Calculated properties

[PBEsol on HSE06 geometries] monoclinic HfO2 (P21/c), Sc on Hf's site next to interstitial Cu, charge -1, spin 1/2, about C1 symmetry, nucleus: Sc with 7 O at 2.11 to 2.31 Å and 1 Cu at 2.58 Å, part of the defect, 2.58 Å from the atom with the most spin (remark: not checked against measurements; this charge is never the stable one; the sign means little, as η is near 1): quadrupole coupling eQVzz/h of ⁴⁵Sc = 10.5 MHz
[r2SCAN+rVV10] α-cristobalite SiO₂(101) slab with 4.9 single Si–OH groups per square nanometer of surface, reaction O-Al(iBu)2* + NH3 → O-Al(iBu)(NH2)* + isobutane (co-reactant's ligand exchange; following O-H* + Al(iBu)3 → O-Al(iBu)2* + isobutane; the grafted Al is bonded to one O and one OH of the surface), 1.63 nm² cell: length of the new Al-N bond in the product = 1.79 Å, length of the new H-O bond in the product = 0.99 Å
[transition-state theory with Eckart tunneling on ωB97M-V//ωB97X-D3(BJ)] gas-phase proton-transfer reaction Hf(CH₃O)₃F + CH₃OH → Hf(CH₃O)₄ + HF (remark: this method missed its lab check on rates; in ωB97M-V at 300 °C it's limited by the products' separation, so only an upper bound): log10 of the rate constant in cm³ molecule⁻¹ s⁻¹ (100 °C, high-pressure limit) = -17.4, log10 of the rate constant in cm³ molecule⁻¹ s⁻¹ (200 °C, high-pressure limit) = -16.1, log10 of the rate constant in cm³ molecule⁻¹ s⁻¹ (300 °C, high-pressure limit) = -15.3, log10 of the rate constant in cm³ molecule⁻¹ s⁻¹ (400 °C, high-pressure limit) = -14.9
[a mean-field microkinetic model on r2SCAN+rVV10//rev-vdW-DF2 (worse than guessing on published processes)] thermal ALD of NiAl on Al/Ni-terminated NiAl(110) from Ni(CH2CHCH2)Cp, then Al(CH3)3, then H2, doses: 10 Pa for 2 s then 100 Pa for 10 s then 100 Pa for 10 s, with 5 s purges (remark: this model missed its lab check; the model has no sink for the precursor's carbon, so any that stays limits growth; self-limited growth, off the film's composition, with solid C favoured; not yet steady): net Al growth per cycle (200 °C) = 0.58 atoms/nm², net Ni growth per cycle (200 °C) = 0.39 atoms/nm²
[LAK on r2SCAN geometries] amorphous indium-zinc oxide (1:3 In:Zn), O atom (bonded to 2 In and 2 Zn; 3.33 Å from the defect) at interstitial H (charge +1; as a hydroxyl; nearest metals Zn at 2.3 Å, Zn at 2.5 Å, Zn at 2.5 Å, Zn at 2.5 Å and In at 2.6 Å) (remark: such values missed their lab check; a learned potential made the glass): quadrupole coupling C_Q of ¹⁷O = 1.08 MHz
[DFT-PBEsol] Ta (Im-3m), Mg on Ta's site at the ⟨100⟩ edge dislocation, Burgers vector ⟨100⟩, line along ⟨011⟩, glide plane (011), one defect per 9.3 Å of line: distance from Mg to its nearest atom (in the bulk) = 2.90 Å, Löwdin charge of Mg (in the bulk) = 1.20 e
[DFT-r2SCAN] Mo (Im-3m), Mn-H pair (Mn on Mo's site and interstitial H), 108-site supercell (remark: not checked against measurements; the functionals find different magnetic states; this functional magnetizes the host in some of these cells, perhaps spuriously; only an order of magnitude, with no vibrational entropy): log10 of the equilibrium pairing constant (the pairs' concentration over the product of the lone atoms', all per host atom, in dilute solution at 100 °C) = 4.3, log10 of the equilibrium pairing constant (the pairs' concentration over the product of the lone atoms', all per host atom, in dilute solution at 400 °C) = 2.7
[dielectric-dependent r2SCAN hybrid on r2SCAN geometries] SiC (P63mc), Sc on Si's site at the Si core of the basal 30° Shockley partial, 4H polytype, Burgers vector 1/3⟨1-100⟩, line along ⟨11-20⟩, glide plane (0001), core structure: glide set, with its core atoms paired along the line, one defect per 12.3 Å of line (remark: the same calculation in r2SCAN missed its lab check in Si): binding energy to the dislocation (positive if they attract, charge -1) = 1.07 eV
[PBEsol on rescaled r2SCAN geometries] Ir (Fm-3m), cleavage through a sheet of Pb on Ir sites in the (111) plane, 3.91 Pb per nm² or 1 per 4 primitive cells of the plane, neutral cell, cut between atomic planes 2.22 Å apart (remark: the same calculation in r2SCAN missed its lab check): change in the relaxed work of separation per Pb atom (its segregation energy from the crystal to the new surface, negative if it embrittles) = -3.24 eV, relative change in the relaxed work of separation (from the pure crystal's) = -38.4 %
[DFT-r2SCAN] beryllium telluride (BeTe) (F-43m), in tension along [110], other stresses relaxed: shortest Be-Te distance (among the unstrained crystal's neighbours, at the highest stress) = 2.41 Å, longest Be-Te distance (among the unstrained crystal's neighbours, at the highest stress) = 2.77 Å
[DFT-r2SCAN] ordered Hf₀.₅Zr₀.₅O₂ (Pc), defect pair of substitutional W on the Hf site and substitutional C on the O site, polar orthorhombic phase, Hf and Zr in alternate (001) planes, charge -2, on the O site with 2 Hf at 2.13 to 2.25 Å and 2 Zr at 2.13 to 2.26 Å, atom: Hf with 6 O at 2.08 to 2.21 Å and 1 C at 2.25 Å, 2.2 Å from the defect: Bader charge of Hf (ground state) = 2.55 e, change in the Bader charge of Hf (from the perfect crystal) = -0.11 e
[B3LYP-D4/C-PCM] second TS in the neutral hydrolysis of the Si-N linkage of the SiF₃-NHSi(OH)₃ silicon nitride cluster in water, 3 further explicit waters, in pure water, associative path; at this point: H transfer: Si-N distance (bond to the leaving group) = 1.728 Å, magnitude of the imaginary frequency = 368 cm-1
[HSE06 on r2SCAN geometries] amorphous indium-gallium oxide (3:1 In:Ga), O atom (neighbours In at 2.10 Å (which has 5 O), In at 2.13 Å (6 O), In at 2.14 Å (5 O); 2.3 Å from the defect) at interstitial H (charge -1; as H on metal; nearest metals Ga at 1.6 Å, In at 2.3 Å, In at 3.0 Å, Ga at 3.4 Å and In at 3.5 Å) (remark: such values missed their lab check; a learned potential made the glass; usually not the lowest form at this charge; includes a lasting rearrangement of the glass): quadrupole coupling C_Q of ¹⁷O = 4.19 MHz, field-gradient asymmetry η = 0.30
[DFT-HSE06] interstitial H near the interface of SiO2 on Si0.75Ge0.25(110) strained to Si, 0.3 Å into the Si0.75Ge0.25 from interface 1, bonded to 2 Si at charge +1, bonded to 1 Si at charge -1 (remark: one site in one model; its rebonding leaves an atom further out short of a bond; this method missed its lab check): effective correlation energy U (charge 0) = -0.60 eV
[binary-encounter-Bethe (BEB) theory on G0W0 levels//ωB97X-D3(BJ)] gaseous AlCl2Br, name: bromodichloroaluminium (remark: not checked against measurements): total electron-impact ionization cross section at 100 eV = 12.4 Å², total electron-impact ionization cross section at 200 eV = 9.38 Å², total electron-impact ionization cross section at 500 eV = 5.27 Å², total electron-impact ionization cross section at 1000 eV = 3.14 Å²
[r2SCAN on HSE06 geometries] rutile titanium dioxide, substitutional Ru on the Ti site, charge -1, spin 1/2, about D2h symmetry, nucleus: Ru with 6 O at 2.00 to 2.05 Å, part of the defect and with the most spin: net spin on the atom (in its Voronoi cell) = 0.804 electrons
[HSE06 (partly with r2SCAN force constants) + T-matrix and Boltzmann transport] α-Al2O3 (R-3c), interstitial Fe, charge +1, 3 unpaired electrons, no free-carrier scattering, 1e20 defects/cm³, averaged over directions (remark: the same calculation in r2SCAN missed its lab check on dopants that give free carriers; the defect's scattering is probably a little low; leaves out scattering by the defect's spin or reorientation): reduction of the lattice thermal conductivity at 300 K = 28 %, added thermal resistivity at 300 K = 10 m K/kW
[DFT-r2SCAN] amorphous gallium-zinc oxide (1:5 Ga:Zn), O atom (bonded to 4 Zn; 2.98 Å from the defect) at an O vacancy holding one H (charge +1; as H on metal; the missing O was bonded to 4 Zn; nearest metals Zn at 1.8 Å, Zn at 1.9 Å, Zn at 2.6 Å, Zn at 2.7 Å and Zn at 3.1 Å) (remark: not checked against measurements; a learned potential made the glass; without the cell's charged background, about 0.2 eV higher per unit of positive charge; with the core hole its sign may differ): initial-state O 1s binding-energy shift (relative to its element's mean in the defect-free film) = 0.22 eV, initial-state O 1s binding-energy shift (relative to the same atom without the defect) = 0.19 eV
[DFT-r2SCAN] wurtzite gallium nitride, defect pair of substitutional Si on the Ga site and substitutional Sc on the Ga site, charge +1, C1 symmetry, local vibrational mode: the 6th highest of 7, in a phonon gap (remark: its lab check passed, but had no case like this): harmonic wavenumber = 396 cm-1, harmonic wavenumber (³⁰Si in place of ²⁸Si at the defect's Si) = 391 cm-1
[DFT-HSE06] interstitial O near the interface of amorphous HfO2 on amorphous InGaZn4O7, 1.6 Å into the amorphous HfO2 from interface 2, bonded to 1 O at charge +2, bonded to 1 Hf + 1 In + 2 Zn at charge -2 (remark: one site in one model; the defect moves or rebonds away from this site; its depth differs with its charge): net spin moment (charge state -1) = 1 μB, length of the O atom's shortest bond, to Zn (charge state -1) = 1.971 Å, intrinsic atomic orbital (IAO) charge of the O atom (charge state -1) = -1.06 e, largest Hirshfeld spin of one atom, on O (charge state -1) = 0.47 μB
[DFT-r2SCAN] ruthenium monosilicide (RuSi) (Pm-3m), vacancy-mediated Sc diffusion, on Ru's site, paired with a vacancy of Ru: Bader charge of Sc (in the lowest state) = 1.42 e, magnetic moment of Sc (in the lowest state) = 0 μB, relaxation volume (in the lowest state) = 3.0 Å³, shortest Sc-Si distance (in the lowest state) = 2.63 Å, shortest Sc-Ru distance (in the lowest state) = 2.85 Å
[DFT-r2SCAN] missing oxygen atom in amorphous In-Al-Zn oxide with In, Al and Zn in the atomic ratio 3:1:2 (remark: a learned potential made the glass; not checked against measurements): standard deviation over sites of the lowest single-hop barrier (charge +2, the vacancy moves) = 0.21 eV
[r2SCAN+rVV10] otherwise clean mixed-dimer InP(001)-(2×4) surface, reaction C(CH3)3* → H* + CH2C(CH3)2(g) (β-hydride elimination; the group's β H atom goes to a surface P atom that is bonded to its site) at the two atoms of one dimer (In-C(CH3)3 and bare P), 2.77 nm² cell: length of the new H-P bond in the product = 1.42 Å
[rev-vdW-DF2] Ti(C₆H₆)₂(a) → Ti(C₆H₆)(a) + C₆H₆(a), Ti₅Si₃(0001), Si/Ti termination (remark: this method missed its lab check): activation barrier from the adsorbed reactant = 0.71 eV, energy of the transition state relative to the gas-phase reactant = -1.86 eV
[r2SCAN ΔSCF] amorphous In-Ga oxide (In:Ga = 2:1), In atom (with a share of the trapped electrons; neighbours O at 2.12, 2.20 and 2.26 Å; nearest metal Ga at 2.88 Å; 1.81 Å from the defect) at an O vacancy (charge 0; the missing O was bonded to 2 In and 2 Ga; nearest metals In at 1.8 Å, Ga at 1.8 Å, In at 2.1 Å, Ga at 2.3 Å and Ga at 3.7 Å) (remark: not checked against measurements; a learned potential made the glass): core-level In 3d binding-energy shift (relative to its element's mean in the defect-free film) = -0.62 eV
[rev-vdW-DF2 on r2SCAN+rVV10 geometries] ZnSnO₃ in the amorphous state, reaction Zn-O + H2O → Zn-OH + H-O of one molecule with one Zn-O bond, at one 2.06 Å bond picked as typical, with the attacked Zn bonded to 4 O, and the leaving O to 3 Zn and 1 Sn at angles of 86°, 109° and 118° to the bond (remark: barely checked against measurements; a learned potential made the glass; other bonds change too; probably about 0.2 eV too low, to judge by coupled cluster on molecules; the search is unsure in glasses with a metal): transition-state energy (relative to the free gas and the empty glass) = 1.08 eV
[PBEsol on rescaled r2SCAN geometries (VASP)] Al3Sc (Pm-3m), Ru on Al's site at the coherent twin boundary on (111), a mirror twin, relative to its site in the bulk (remark: not checked against measurements): site energy (0.0 Å from the fault's middle, beside 8 Al and 4 Sc) = -0.204 eV, site energy (2.3 Å from the fault's middle, beside 8 Al and 4 Sc) = 0.043 eV
[r2SCAN ΔSCF on r2SCAN+rVV10 geometries] uncovered (110) face of tungsten, C atom (bonded to 2 H and 2 C; C-C 1.51 to 1.52 Å) of intact adsorbed BuSH, coverage 0.88 per nm² (remark: its lab check passed, but had no case like this; at best metastable, as a reacted form is lower): core-level C 1s binding energy (from the Fermi level, calibrated to one measured line) = 284.91 eV
[PBEsol on HSE06 geometries] beta-gallium oxide (C2/m), defect pair of substitutional Mg on the Ga site and substitutional Fe on the Ga site, charge -1, spin 5/2, on the Ga site with 6 O at a mean 2.00 Å and the Ga site with 6 O at a mean 2.00 Å, about C1 symmetry, nucleus: O with 2 Ga at 1.84 to 1.97 Å, 1 Fe at 2.07 Å and 1 Mg at 2.14 Å, 2.07 Å from the atom with the most spin: isotropic ¹⁷O hyperfine coupling a = -11.5 MHz, axial ¹⁷O hyperfine coupling b (A∥ = a + 2b) = -2.58 MHz, net spin on the atom (in its Voronoi cell) = 0.107 electrons
[PBEsol on HSE06 geometries] 2H-aluminum nitride, defect pair of substitutional C on the N site and substitutional Be on the Al site, charge -1, spin 1/2, about C3v symmetry, nucleus: Al with 4 N at 1.89 to 1.90 Å, 4.79 Å from the atom with the most spin, mean of 3 alike: quadrupole coupling eQVzz/h of ²⁷Al = 0.85 MHz, net spin on the atom (in its Voronoi cell) = 0.006 electrons
[PBEsol ΔSCF on HSE06 geometries] Al₀.₂₅Ga₀.₇₅N grown pseudomorphically on GaN(0001), Ga atom (bonded to 3 N at 1.90 Å; 2.1 Å from the defect's centre; 0.9 Å into the GaN from the interface at the Ga face (0001) of GaN) at an N vacancy with added H (charge +2; 1.4 Å into the GaN from the interface at the Ga face (0001) of GaN) in a stack (remark: atoms' shifts narrowly missed their lab check; one small model of the interface; the alloy is an ordered stand-in; the passivant doesn't stay bonded at the defect): core-level Ga 2p binding-energy shift (relative to the same atom without the defect) = 1.21 eV, initial-state part of the Ga 2p shift (relative to the same atom without the defect) = 1.41 eV, final-state (screening) part of the Ga 2p shift (relative to the same atom without the defect) = -0.20 eV
[LC-ωPBE-D3(BJ)/SMD//B3LYP-D4] cleavage of the Ge–Si bond by aqueous F⁻ in the Ge(OH)F₂-SiH₃ cluster model of SiGe, 3 further explicit waters, etchant at 1 mol/L, associative path (remark: this method missed its lab check; the change with temperature is unreliable; ωB97M-V's barriers for Ge and SiGe are far above those from measured etch rates): log10 of the Eyring rate per bond in s⁻¹ (80 °C, 1 mol/L of etchant) = -13.5